First-principles data

At the r²SCAN molecular dynamics level, one impact of a neutral 15 eV He atom on pristine tungsten (100) surface (0° off-normal, 0 K slab, initial line of flight 1.36 Å from W in the top layer and 1.23 Å from W at z = 1.5 Å, depth z positive into the slab from the outermost host atom) (remark: one trajectory, not a mean) shows an instantaneous depth of the bombarding particle 0.5 fs into the trajectory of -3.22 Å, an instantaneous depth of the bombarding particle 2.9 fs into the trajectory of -2.57 Å, an instantaneous depth of the bombarding particle 5.3 fs into the trajectory of -1.92 Å, an instantaneous depth of the bombarding particle 7.8 fs into the trajectory of -1.27 Å, an instantaneous depth of the bombarding particle 10.4 fs into the trajectory of -0.63 Å and an instantaneous depth of the bombarding particle 13.3 fs into the trajectory of 0.00 Å.
At the r²SCAN molecular dynamics level, one impact of a neutral 5 eV Cl atom on fluorinated monoclinic HfO2(-111), with 18.3 F per nm² (incident along the normal, on a line that passes 1.14 Å from F 1.0 Å above the top and 1.30 Å from Hf 0.5 Å below the top, slab at 0 K, depths below the host's highest atom, negative above it) (remark: one trajectory, not a mean) shows an instantaneous depth of the bombarding particle 1.3 fs into the trajectory of -4.01 Å, an instantaneous depth of the bombarding particle 13.3 fs into the trajectory of -3.38 Å, an instantaneous depth of the bombarding particle 25.4 fs into the trajectory of -2.75 Å, an instantaneous depth of the bombarding particle 36.8 fs into the trajectory of -2.23 Å, an instantaneous depth of the bombarding particle 39 fs into the trajectory of -2.14 Å and an instantaneous depth of the bombarding particle 60.8 fs into the trajectory of -1.53 Å.
According to r²SCAN molecular dynamics, one impact of a neutral 6.8 eV Xe atom on pristine platinum (111) surface (target at 0 K, bombarded at 30° to the normal, line of incidence 0.97 and 1.60 Å from two Pt atoms in the top surface plane, depth zero at the highest host atom, negative on the vacuum side) (remark: one trajectory, not a mean) has an instantaneous depth of the bombarding particle 1.3 fs into the trajectory of -4.19 Å, an instantaneous depth of the bombarding particle 24 fs into the trajectory of -3.56 Å, an instantaneous depth of the bombarding particle 44.4 fs into the trajectory of -3.00 Å, an instantaneous depth of the bombarding particle 65.1 fs into the trajectory of -2.44 Å, an instantaneous depth of the bombarding particle 88.9 fs into the trajectory of -1.95 Å and an instantaneous depth of the bombarding particle 94 fs into the trajectory of -1.91 Å.
At the r²SCAN molecular dynamics level, one impact of a neutral 50 eV Ar atom on dimerized Si(100) (2×1) with a single Cl chemisorbed on every dimer atom (incident at 55° from the normal, on a line that passes 1.76 Å from Cl 1.9 Å above the top and 0.50 Å from Cl 1.9 Å above the top, slab at 0 K, depths below the host's highest atom, negative above it) (remark: one trajectory, not a mean) shows an instantaneous depth of the bombarding particle 0.8 fs into the trajectory of -5.17 Å, an instantaneous depth of the bombarding particle 5 fs into the trajectory of -4.80 Å, an instantaneous depth of the bombarding particle 9.2 fs into the trajectory of -4.42 Å, an instantaneous depth of the bombarding particle 13.4 fs into the trajectory of -4.06 Å, an instantaneous depth of the bombarding particle 17.8 fs into the trajectory of -3.72 Å and an instantaneous depth of the bombarding particle 22.2 fs into the trajectory of -3.42 Å.
According to r²SCAN molecular dynamics, one impact of a neutral 15 eV Ar atom on single-layer MoS2 nanosheet (incident along the normal, aimed at a point 0.1 Å from the highest Mo atom, on a line that passes 1.77 Å from S at the top and 1.80 Å from S at the top, slab at 0 K, depths below the host's highest atom, negative above it) (remark: one trajectory, not a mean) has an instantaneous depth of the bombarding particle 75.4 fs into the trajectory of -1.20 Å, an instantaneous depth of the bombarding particle 93.7 fs into the trajectory of -1.86 Å, an instantaneous depth of the bombarding particle 109.1 fs into the trajectory of -2.52 Å and an instantaneous depth of the bombarding particle 123.8 fs into the trajectory of -3.17 Å.
At the r²SCAN molecular dynamics level, one impact of a neutral 25 eV Ar atom on pristine copper (111) surface (normal incidence, aimed 0.1 Å from the center of the widest gap in the top layer, impact parameters 1.36 and 1.47 Å to two top-layer Cu atoms, slab temperature 0 K, depth measured from the topmost host atom (negative above it)) (remark: one trajectory, not a mean) shows an instantaneous depth of the bombarding particle 1.2 fs into the trajectory of -3.72 Å, an instantaneous depth of the bombarding particle 7.1 fs into the trajectory of -3.07 Å, an instantaneous depth of the bombarding particle 13 fs into the trajectory of -2.42 Å, an instantaneous depth of the bombarding particle 19.1 fs into the trajectory of -1.77 Å, an instantaneous depth of the bombarding particle 25.5 fs into the trajectory of -1.13 Å and an instantaneous depth of the bombarding particle 30.1 fs into the trajectory of -0.76 Å.
According to r²SCAN molecular dynamics, one impact of a neutral 50 eV Ar atom on Cl-terminated Si0.5Ge0.5(100)-(2×1) (one Cl per dimer atom) (incident along the normal, aimed at a point 0.1 Å from the middle of the widest gap between the top atoms, on a line that passes 1.85 Å from Ge 1.2 Å below the top and 0.23 Å from Ge 2.5 Å below the top, slab at 0 K, at the moment of the greatest force on the projectile) (remark: the slab is thin for this impact; one trajectory, not a mean) has a height of the topmost host atom minus that of the projectile of 1.34 Å.
At the r²SCAN molecular dynamics level, one impact of a neutral 30 eV Ar atom on graphite(0001) slab (incident along the normal, aimed at a point 0.1 Å from the highest C atom, on a line that passes 0.10 Å from C at the top and 1.36 Å from C at the top, slab at 0 K, depths below the host's highest atom, negative above it) (remark: one trajectory, not a mean) shows an instantaneous depth of the bombarding particle 67.8 fs into the trajectory of -1.07 Å, an instantaneous depth of the bombarding particle 83.1 fs into the trajectory of -1.75 Å, an instantaneous depth of the bombarding particle 95.7 fs into the trajectory of -2.40 Å and an instantaneous depth of the bombarding particle 108 fs into the trajectory of -3.05 Å.
According to r²SCAN molecular dynamics, one impact of a neutral 25 eV Ar atom on pristine molybdenum (110) surface (normal incidence, impact parameters 1.56 and 1.68 Å to two top-layer Mo atoms, slab at 0 K, depth measured from the topmost host atom, positive inward) (remark: one trajectory, not a mean) has an instantaneous depth of the bombarding particle 1.2 fs into the trajectory of -3.92 Å, an instantaneous depth of the bombarding particle 7.1 fs into the trajectory of -3.27 Å, an instantaneous depth of the bombarding particle 13 fs into the trajectory of -2.62 Å, an instantaneous depth of the bombarding particle 19 fs into the trajectory of -1.97 Å, an instantaneous depth of the bombarding particle 25.3 fs into the trajectory of -1.33 Å and an instantaneous depth of the bombarding particle 32.8 fs into the trajectory of -0.70 Å.
At the r²SCAN molecular dynamics level, one impact of a neutral 35 eV Ar atom on amorphous SiO2 surface with a free OH density of 1.4 nm⁻² (incident along the normal, aimed at a point 0.1 Å from the highest Si atom, on a line that passes 1.28 Å from O at the top and 1.96 Å from H 0.1 Å above the top, slab at 0 K, depths below the host's highest atom, negative above it) (remark: one trajectory, not a mean; a learned potential made the glass) shows an instantaneous depth of the bombarding particle 39.8 fs into the trajectory of -0.33 Å, an instantaneous depth of the bombarding particle 56.2 fs into the trajectory of -0.81 Å, an instantaneous depth of the bombarding particle 71 fs into the trajectory of -1.31 Å and an instantaneous depth of the bombarding particle 86 fs into the trajectory of -1.81 Å.
According to r²SCAN molecular dynamics, one impact of a neutral 25 eV Ar atom on bare Ge(100), with buckled dimers (p(2×2)) (incident along the normal, on a line that passes 0.78 Å from Ge 3.0 Å below the top and 1.28 Å from Ge 4.4 Å below the top, slab at 0 K, depths below the host's highest atom, negative above it) (remark: one trajectory, not a mean) has an instantaneous depth of the bombarding particle 1.2 fs into the trajectory of -2.27 Å, an instantaneous depth of the bombarding particle 7.1 fs into the trajectory of -1.62 Å, an instantaneous depth of the bombarding particle 13 fs into the trajectory of -0.97 Å, an instantaneous depth of the bombarding particle 19 fs into the trajectory of -0.32 Å, an instantaneous depth of the bombarding particle 25 fs into the trajectory of 0.33 Å and an instantaneous depth of the bombarding particle 31.5 fs into the trajectory of 0.97 Å.